Computed values

v2-sregTM run on trigonal O₆RuSrTe [P312, no. 149], neutral Te self-interstitial, 27-atom supercell finished: net spin moment of the cell = 3.998 μB, largest spin moment on one atom = 1.409 μB
r2SCAN run on BiSb2GaSe6, Cd substituting for Ga in a sheet, 1 in 4 (remark: doubtful) finished: net spin moment of the cell = 0.498 μB, largest spin moment on one atom = 0.043 μB
r2SCAN run on La5YO9 [P31m], Sr substituting for La (7-fold site), 1 in 10 finished: net spin moment of the cell = 1.004 μB, largest spin moment on one atom = 0.098 μB
PBEsol run on cubic BaPtSr [F4̄3m, no. 216], Al substituting for Pt, 1 in every 8 substituted (remark: doubtful: the moment doesn't fit the electron count, so bands are partly filled on this k-mesh) finished: net spin moment of the cell = 1.745 μB, largest spin moment on one atom = 0.193 μB